Formula	Symmetry	Theory	Result
BaMnCl5	Cc	HSE06	calculated smallest valence-to-conduction band separation at the same k-point 2.45 eV
Na2Mg(SeO4)2·2H2O	P-1	HSE06	calculated smallest valence-to-conduction band separation at the same k-point 5.97 eV; calculated E_g^SOC 5.91 eV